First-principles data

- WF6 on an a-Si3N4 slab with 4.3 NH2 and 4.3 NH per nm², adsorbed without dissociation, 0.86/nm²: r2SCAN+rVV10 (remark: partly dissociated, with a bond stretched by over 18%; one small patch, and a learned potential made the glass; the surface is metastable, as it has a lower form) deformation energy of the surface 1.69 eV, deformation energy of the adsorbate 4.12 eV, interaction energy of the deformed adsorbate and surface -7.18 eV, nonlocal dispersion term of the adsorption energy -0.47 eV
- SiH3I(a) → SiH3(a) + I(a) on NiSi(111)-Ni/Si: RPBE//rev-vdW-DF2 (remark: not checked against measurements) reaction energy (each species adsorbed separately) -1.34 eV
- gaseous MoPhCl5: PBE0-D3(BJ) dipole moment 4.00 D, HOMO energy -7.75 eV, calculated HOMO-LUMO gap 2.66 eV, zero-point energy 254.5 kJ/mol, standard entropy at 298 K 514 J/(mol K), harmonic wavenumber of the strongest infrared band 387 cm-1
- gas-phase dissociative ionization e⁻ + InMe2F → InMe2 + F⁺ + 2 e⁻: PBE0-D3(BJ)//ωB97X-D3(BJ) (remark: not checked against measurements) thermochemical threshold energy at 0 K 22.49 eV
- interstitial O in non-crystalline In-Ga oxide of metal ratio In:Ga = 3:1, at a site where it rests at charge 0 as a peroxide ion, with O bonded to Ga at 2.03 Å, Ga at 2.03 Å, In at 2.22 Å, and O bonded to In at 2.25 Å, In at 2.29 Å, Fermi level at the conduction band minimum, against ½O2: DFT (r2SCAN) (remark: a learned potential made the glass; not checked against measurements, and a related check on crystals missed; one site in one model) formation energy (charge 0) 0.80 eV, formation energy (charge -2) -0.56 eV
- bare MgO(100), Si atom (bonded to 4 F, and to O of the surface) of intact adsorbed SiF4, coverage 0.71 per nm²: r2SCAN on r2SCAN+rVV10 geometries Bader charge of Si (ground state) 3.26 e, Bader charge of Si (with the core hole, counting its charge) 3.51 e, adsorbate's gain of Bader electrons with the core hole (which overstates the charge transfer) 0.29
- rock-salt lanthanum antimonide, r2SCAN-optimized geometry: DFT (r2SCAN) (remark: without dispersion, so weakly bound layers or chains may lie too far apart; its Fermi surface is small, so slight doping could change this greatly) mean Fermi velocity 3.93 ×10⁵ m/s
- C–H scission of CpH* to (Cp)* and H* over the CoAl(110) facet terminated by aluminum and cobalt: optB88-vdW//rev-vdW-DF2 (remark: not checked against measurements) reaction energy (each species adsorbed separately) -0.06 eV
- amorphous phase of InGaZnO4 (3 K/ps quench), Zn atom (neighbours O at 1.94, 1.97, 2.02 and 2.06 Å; H at 1.81 Å; nearest metal Ga at 2.85 Å; 1.81 Å from the defect) at interstitial H (charge 0; as H on metal; nearest metals Zn at 1.8 Å, Zn at 1.9 Å, Ga at 2.5 Å, Zn at 2.8 Å and Ga at 3.2 Å): HSE06 on r2SCAN geometries (remark: a learned potential made the glass; the structure isn't a minimum in HSE06; the isotropic part lacks core polarization; this form is never the stable one in HSE06) isotropic ⁶⁷Zn hyperfine coupling -72.5 MHz, principal ⁶⁷Zn hyperfine value (smallest in size) -59.3 MHz, principal ⁶⁷Zn hyperfine value (middle in size) -70.9 MHz, principal ⁶⁷Zn hyperfine value (largest in size) -87.4 MHz
- Al(N(CH3)2)(iPr-amd) adsorbed on Al-terminated θ-CuAl2(001), iPr-amd: N,N'-diisopropylacetamidinate: optB88-vdW//rev-vdW-DF2 (remark: the same calculation in rev-vdW-DF2 missed its lab check) formation energy (against Al(s), CH4(g), NH3(g) and H2(g)) 5.11 eV
- wurtzite aluminum nitride, N_Al center, charge -1, spin 1/2, about Cs symmetry, nucleus: N with 4 Al at 1.80 to 2.22 Å, 2.7 Å from the atom with the most spin: hybrid DFT (HSE06) principal ¹⁴N hyperfine value (smallest in size) 1.10 MHz, principal ¹⁴N hyperfine value (middle in size) 1.13 MHz, principal ¹⁴N hyperfine value (largest in size) 5.48 MHz, core-polarization part of the isotropic ¹⁴N hyperfine coupling -1.25 MHz
- clean RuAl(110) slab, C atom (bonded to 3 H and Si; one of 2 alike) of intact adsorbed SiMe2(NMe2)2, 1.00 nm⁻² coverage: r2SCAN+rVV10 bond length C-H 1.09 Å, bond length C-Si 1.87 Å, height above the adsorbate-free surface's top heavy atom 3.1 Å
- W (110), bare, pentakis(dimethylamido)tantalum adsorbed on a full inhibitor layer of acetylacetone (enol) (bound by Hacac → C5H7O2* + ½ H2; 2.7 per nm²), cell footprint 1.48 nm²: transition-state theory on r2SCAN+rVV10 (remark: not checked against measurements; with estimated vibrations) Arrhenius activation energy of molecular desorption (250 °C) 0.72 eV, log10 of the prefactor of molecular desorption in s⁻¹ (250 °C) 19.6, log10 of the rate constant of molecular desorption in s⁻¹ (150 °C) 11.0, log10 of the rate constant of molecular desorption in s⁻¹ (250 °C) 12.7
- Si(100)-(2×1), with one H on each dimer atom, (benzene)(1,3-cyclohexadiene)ruthenium adsorbed, 1.18 nm² cell, gas at 10 Pa: transition-state theory on HSE06-D3(BJ)//r2SCAN+rVV10 (remark: not checked against measurements) log10 of the equilibrium fractional coverage by the intact molecule, ignoring reactions (250 °C) -7.3
- amorphous HfO2 surface at a coverage of 6.7 F atoms per nm², O atom (in ClMoO2; bonded to Mo, and to Hf of the surface; one of 2 alike) of reacted MoO2Cl2 (split into ClMoO2 (on Hf and O) and Cl (on Hf)), 0.84 nm⁻² coverage: r2SCAN on r2SCAN+rVV10 geometries (remark: one small patch, and a learned potential made the glass; the surface is metastable, as it has a lower form; other products may be lower) Bader charge of O (ground state) -0.93 e, Bader charge of O (with the core hole, counting its charge) -0.61 e, adsorbate's gain of Bader electrons with the core hole (which overstates the charge transfer) 0.32
- RhAl(110) slab with Al/Rh termination carrying adsorbed Al(N(CH3)3): rev-vdW-DF2 (remark: this method missed its lab check) formation energy (against Al(s), CH4(g), NH3(g) and H2(g)) 0.55 eV
- N diffusion toward the bulk at the Si-terminated NiSi2(111) surface, 2.0 N/nm², most stable site at depth ≤ 2.58 Å → most stable site at 2.58–5.16 Å depth: BEEF-vdW on rescaled rev-vdW-DF2 geometries (remark: not checked against measurements; a whole plane shifted sideways, so it may depend on the slab's size) overall barrier (without zero-point energy) 0.69 eV
- methyl-functionalized amorphous SiO2 (model of SiOCH) with 2.8 Si-CH3/nm² and 1.4 OH/nm², reaction O-H* + AlCl3 → O-AlCl2* + HCl, cell footprint 1.45 nm²: ωB97M-V//r2SCAN+rVV10 (remark: r2SCAN+rVV10 missed its lab check on barriers; a lower path may exist; one patch of a glass that a learned potential made; the slab may have a lower form) activation barrier (from the adsorbed state) 0.88 eV, transition-state energy (relative to the separated reactants) -0.58 eV
- gaseous SnH3F, name: fluorotrihydridotin: ωB97X-D3(BJ) Sn-H distance (center to ligand) 1.694 Å, Sn-F distance 1.929 Å, F-Sn-H angle 105 degrees, H-Sn-H angle 114 degrees
- structurally rearranged OH-functionalized amorphous Al2O3 that has adsorbed 7.2 HF molecules per square nanometer, removal of one surface atom as H2O(g), simulation cell with a 1.11 nm² cross-section parallel to the surface: RPBE//r2SCAN+rVV10 (remark: not checked against measurements; a rebuilt layer, which a real surface needn't reach; an upper bound; one patch of a glass that a learned potential made) removal energy (at the easiest site found, with any ligands taken from the surface) 0.35 eV
- gaseous WCl3Br, name: bromotrichlorotungsten: ωB97M-V//ωB97X-D3(BJ) change in the cation's energy on relaxing from the neutral's geometry -0.25 eV, change in the anion's energy on relaxing from the neutral's geometry -0.73 eV
- dissociation of adsorbed CH3CCHC into adsorbed CH2CCHC and H on Rh(111): rev-vdW-DF2 (remark: this method missed its lab check) activation barrier from the adsorbed reactant 0.42 eV
- wurtzite-type GaN with strontium substituted on 8.33% and silicon on 8.33% of the cation sites, fully relaxed Ga40Sr4Si4N48 supercell, one special quasi-random structure: r2SCAN+rVV10 density 5.781 g/cm³, effective polar phonon frequency (perpendicular to c) 518 cm-1, effective polar phonon frequency (along c) 471 cm-1
- transition state of the second step of aqueous silicon–nitrogen bond cleavage by OH⁻ in the silicon nitride model compound Si(NHSiH3)2(NH2)–NHSiH3, 3 further explicit waters, etchant at 1 mol/L, associative path; at this point: H transfer: ωB97M-V/SMD//B3LYP-D4 Si-N Wiberg bond order (bond to the leaving group) 0.46, intrinsic atomic orbital charge on the central Si 1.69 e, intrinsic atomic orbital charge on the leaving N -1.05 e